Computed values

rMS-RPBEl predicts that a (110)-oriented V<sub>2</sub>Ir<sub>3</sub>Al surface (space group P4/mmm, #123) (5.9 Å thick film) (remark: doubtful: it includes the strain energy of another functional's geometry) has a surface energy of 2.94 J/m². PET-OMat-S (machine-learned potential) gives a (110)-oriented Sc<sub>5</sub>Pd<sub>4</sub>Zn surface (space group P4/mmm, #123) (9.2 Å thick film) a surface energy of 1.12 J/m². r2SCAN meta-GGA predicts that a (11-20)-oriented SrBiO<sub>3</sub> surface (space group R-3, #148) (6.1 Å thick film) has a surface energy of 0.68 J/m². r2SCAN meta-GGA predicts that a (11-20)-oriented SrNiTeO<sub>6</sub> surface (space group P312, #149) (7.5 Å thick film) (remark: doubtful: the cells may be in different spin or electronic states, so their differences needn't come from the stated change) has a surface energy of 1.48 J/m². r2SCAN+rVV10 gives a (110)-oriented V<sub>5</sub>Cr<sub>3</sub> surface (space group P4/mmm, #123) (10.2 Å thick film) (remark: doubtful: it includes the strain energy of another functional's geometry) a surface energy of 3.25 J/m². r2SCAN meta-GGA predicts that the (10-10) surface of Y3AgAl3Ge2 (space group P-62m) (18.1 Å film) has a surface energy of 1.12 J/m². SG4 gives a (101)-oriented Ti<sub>2</sub>Ag surface (space group I4/mmm, #139) (14.1 Å thick film) (remark: doubtful: it includes the strain energy of another functional's geometry) a surface energy of 2.11 J/m². vdW-DF2 gives the (311) surface of γ′-Ni3Al (space group Pm-3m) (6.4 Å film) (remark: doubtful: it includes the strain energy of another functional's geometry) a surface energy of 1.71 J/m². PET-OMat-S (machine-learned potential) predicts that the (11-20) surface of Co3Pd3Ni (space group R3m) (6.5 Å film) has a surface energy of 1.74 J/m². PET-OMat-S (machine-learned potential) gives a (11-20)-oriented Pt<sub>2</sub>NiAg surface (space group R-3m, #166) (4.1 Å thick film) a surface energy of 1.70 J/m². DFT (PBEsol) gives the (10-11) surface of SrAg2Te2 (space group P-3m1) (7.1 Å film) a surface energy of 0.19 J/m². MACE-MPA-0 (machine-learned potential) gives a (11-20)-oriented HgPbO<sub>3</sub> surface (space group R-3, #148) (5.8 Å thick film) a surface energy of 0.41 J/m².